First-principles data

Compound & Symmetry & Method & Result \\
\hline
InGa$_{2}$AsSb$_{2}$ & Imm2 & LDA & volume 27.8 Å³ per atom \\
MgRuO4Cl & C2/m & PBEsol & volume 17.6 Å³ per atom \\
NbSi$_{2}$C$_{3}$ & I$\bar{4}$m2 & PET-OMAD-S (machine-learned potential) & formation energy 0.04 eV per atom \\
In$_{8}$TaHf$_{3}$ & I4/mmm & PBEsol & formation energy -0.08 eV per atom \\